First-principles data

According to r²SCAN+rVV10, a short-circuited stack of SrO-terminated SrRuO3(001) bottom electrode, tetragonal P4mm PbTiO3 (001) film and Ag(001) top electrode (17 cation planes thick, ending in TiO2, cubic perovskite SrRuO3 and fcc Ag strained to fit the film, abrupt single-domain model, polarized away from the top interface, at the interface that the polarization points away from) (remark: not checked against measurements; the top electrode is strained by up to 5.0%) has an interfacial O–Ag contact density (O in the film, Ag in the electrode) of 13.3 per nm², a minimum O(film)–Ag(electrode) interatomic distance d_min of 2.26 Å, a mean interfacial bond length between film O and electrode Ag of 2.27 Å, an interfacial Ti–Ag contact density (Ti in the film, Ag in the electrode) of 26.6 per nm², a minimum Ti(film)–Ag(electrode) interatomic distance d_min of 3.22 Å and a mean interfacial bond length between film Ti and electrode Ag of 3.22 Å.